Simulation summary

| formula | space group | theory | 400–700 nm absorption cross section per volume of a sphere in water in the small-particle limit [μm²/μm³] | 700–1350 nm absorption cross section per volume of a sphere in water in the small-particle limit [μm²/μm³] |
|---|---|---|---|---|
| Sc2InAl | Pmmm, no. 47 | r2SCAN | 15 | 6.9 |